compound, space group, system, method, remark, mean density of states in a window of roughly ±0.4 eV centred on E_F [states/eV per atom]
CaLaPd4Ge2, No. 187, "Al at the Ge position, on 1 of 8 sublattice sites", DFT-r2SCAN, -, 0.529
FeMn2S4, Cm, -, DFT-r2SCAN, "doubtful: the average over energy may be far from the value at the Fermi level itself, and can even change the other way", 0.459
V3W2Al, P4/mmm, "neutral W-on-Al antisite, 24-atom cell", DFT-r2SCAN, -, 0.780
Ca2Ag6Zn, No. 164, "Ni at the Ag position, on 1 of 18 sublattice sites", DFT-HSE06, -, 0.311